Computed values

Calculations on cubic TmMg(110)/orthorhombic La2TiO5(010), lattice match 2 with r²SCAN+rVV10 with HSE06 band edges (remark: this method failed a lab check: a barrier's change between two metals on one substrate; 4f levels left out) yield a barrier height ΦBn of 0.749 eV and a barrier height ΦBp of 4.35 eV.